formula & symmetry & theory & result \\
\hline
BaSr$_{3}$Ir & P2$_{1}$, No. 4 & r2SCAN+rVV10 & ρλ product along the least favorable axis 60.5 ×10⁻¹⁶ Ω m² \\
Ba$_{5}$Pt$_{2}$Sn & I4/mcm, No. 140 & r²SCAN & ρλ product along the least favorable axis 72.2 ×10⁻¹⁶ Ω m²; spin polarisation of the current -21 % \\
Sc$_{6}$Ir$_{5}$Pd & Cmmm, No. 65 & r²SCAN & ρλ product along the least favorable axis 33.3 ×10⁻¹⁶ Ω m²; spin polarisation of the current 9 % \\
Ag15In4Al & P4/mmm & r²SCAN & ρλ product along the least favorable axis 11.2 ×10⁻¹⁶ Ω m² \\